Calculated properties

* Cu6LaSi2 [No. 123]: r2SCAN total magnetic moment per atom 0.00 μB/atom
* Ga6Ni6Mg [No. 71]: r2SCAN elastic shear modulus 67 GPa, Young's modulus (Y) 174 GPa
* Ta2Te3 [C2/m]: r2SCAN+D3 total magnetic moment per atom 0.00 μB/atom
* Hf3Sr24SiO32 [No. 221]: r2SCAN B_0 96 GPa
* Al3Pu2Si4 [No. 64], (1 1 0) face: r2SCAN work function φ 3.72 eV
* Au2Hf [No. 139], (1 1 0) face: r2SCAN (remark: on (110), O next to Hf, H to Au and Hf) dissociation barrier of adsorbed H2O (r2SCAN) 0.45 eV, E_ads(dissociated H2O, adjacent fragments, r2SCAN) -1.92 eV, r2SCAN saddle-point energy for H2O dissociation -0.773 eV
* AgTlS [No. 62], (1 0 0) face: r2SCAN VBM depth below vacuum 3.92 eV
* In2SrBa2O6 [No. 139]: evGW0 computed band gap 2.77 eV
* W12Sc7PdO48 [No. 1]: r2SCAN (remark: the magnetic order is undecided) maximum magnetic moment on an individual atom 0.60 Bohr magnetons, spontaneous magnetization 0.01 T, energy gain of the FM state over the most stable alternative spin configuration 0.0 meV per magnetic atom
* HfAg2F6 [No. 189]: r2SCAN volume per atom 12.4 Å3/atom
* Ti2In2O7 [No. 12], (1 1 0) face: r2SCAN surface formation energy 1.09 J m⁻²
* BaLi2S2 [No. 164]: r2SCAN elastic shear modulus 27 GPa, Young's modulus (Y) 66 GPa